Calculated properties

Q: What does r2SCAN molecular dynamics give for one impact of a neutral 25 eV Ar atom on clean Ge(100)-p(2×2) with buckled dimers (incident along the normal, aimed at a point 0.1 Å from the highest Ge atom, on a line that passes 0.10 Å from Ge at the top and 1.87 Å from Ge 1.6 Å below the top, slab at 0 K, depths below the host's highest atom, negative above it) (remark: one trajectory, not a mean)?
A: The projectile–nearest-atom separation at 54.9 fs is 3.62 Å and the projectile–nearest-atom separation at 74.8 fs is 4.12 Å.

Task: estimate the r2SCAN molecular dynamics result for one impact of a neutral 25 eV Ar atom on bare anatase TiO2(101) (incident along the normal, aimed at a point 0.1 Å from the highest Ti atom, on a line that passes 1.58 Å from O at the top and 0.10 Å from Ti 0.9 Å below the top, slab at 0 K, depths below the host's highest atom, negative above it) (remark: one trajectory, not a mean).
Answer: projectile–nearest-atom separation at 1.2 fs 3.73 Å, projectile–nearest-atom separation at 7.1 fs 3.15 Å, projectile–nearest-atom separation at 13 fs 2.61 Å, projectile–nearest-atom separation at 18.9 fs 2.17 Å, projectile–nearest-atom separation at 26.3 fs 1.64 Å and projectile–nearest-atom separation at 29 fs 1.55 Å

Task: estimate the r2SCAN molecular dynamics result for one impact of a neutral 50 eV Ar atom on β-Si3N4(0001) with 6.0 NH2 and 6.0 NH per nm², after 4.0 exchanges per nm² of NH2 for F (incident along the normal, on a line that passes 1.43 Å from F 0.2 Å below the top and 1.64 Å from H 0.8 Å below the top, slab at 0 K, depths below the host's highest atom, negative above it) (remark: one trajectory, not a mean).
Answer: projectile–nearest-atom separation at 33.7 fs 2.01 Å, projectile–nearest-atom separation at 74.9 fs 2.24 Å, projectile–nearest-atom separation at 164.5 fs 2.55 Å, projectile–nearest-atom separation at 238.1 fs 2.56 Å and projectile–nearest-atom separation at 312.4 fs 2.28 Å

Q: What does r2SCAN molecular dynamics give for one impact of a neutral 25 eV He atom on bare Mo(110) surface (incident along the normal, aimed at a point 0.1 Å from the highest Mo atom, on a line that passes 0.10 Å from Mo at the top and 1.47 Å from Mo 2.1 Å below the top, slab at 0 K, depths below the host's highest atom, negative above it) (remark: one trajectory, not a mean)?
A: The projectile–nearest-atom separation at 0.4 fs is 3.42 Å, the projectile–nearest-atom separation at 2.2 fs is 2.77 Å, the projectile–nearest-atom separation at 4.1 fs is 2.12 Å, the projectile–nearest-atom separation at 6 fs is 1.48 Å, the projectile–nearest-atom separation at 8.5 fs is 0.96 Å and the projectile–nearest-atom separation at 9.6 fs is 1.15 Å.

Task: estimate the r2SCAN molecular dynamics result for one impact of a neutral 5 eV Cl atom on (100)-oriented Si slab with a 2×1 reconstruction and every dimer atom singly terminated by Br (incident along the normal, on a line that passes 0.93 Å from Br 2.1 Å above the top and 0.70 Å from Si at the top, slab at 0 K, depths below the host's highest atom, negative above it) (remark: one trajectory, not a mean).
Answer: projectile–nearest-atom separation at 1.3 fs 3.89 Å, projectile–nearest-atom separation at 13 fs 3.29 Å, projectile–nearest-atom separation at 24.7 fs 2.69 Å, projectile–nearest-atom separation at 36.6 fs 2.12 Å, projectile–nearest-atom separation at 47.3 fs 1.87 Å and projectile–nearest-atom separation at 56.3 fs 2.04 Å

Task: estimate the r2SCAN molecular dynamics result for one impact of a neutral 25 eV Ar atom on bare Ru(0001) surface (incident along the normal, on a line that passes 0.77 Å from Ru at the top and 1.30 Å from Ru 2.0 Å below the top, slab at 0 K, depths below the host's highest atom, negative above it) (remark: one trajectory, not a mean).
Answer: projectile–nearest-atom separation at 37.7 fs 2.02 Å, projectile–nearest-atom separation at 48.3 fs 2.04 Å, projectile–nearest-atom separation at 67 fs 2.95 Å, projectile–nearest-atom separation at 75.8 fs 3.29 Å, projectile–nearest-atom separation at 84.5 fs 3.62 Å and projectile–nearest-atom separation at 102 fs 4.49 Å

Task: estimate the r2SCAN molecular dynamics result for one impact of a neutral 50 eV Ar atom on α-cristobalite SiO2(101) with 4.9 single silanols per nm² (incident along the normal, aimed at a point 0.1 Å from the highest Si atom, on a line that passes 0.87 Å from O at the top and 1.68 Å from H 0.1 Å above the top, slab at 0 K, depths below the host's highest atom, negative above it) (remark: one trajectory, not a mean).
Answer: projectile–nearest-atom separation at 0.8 fs 3.31 Å, projectile–nearest-atom separation at 5 fs 2.69 Å, projectile–nearest-atom separation at 9.2 fs 2.10 Å, projectile–nearest-atom separation at 13.4 fs 1.64 Å, projectile–nearest-atom separation at 19 fs 1.65 Å and projectile–nearest-atom separation at 25.6 fs 1.62 Å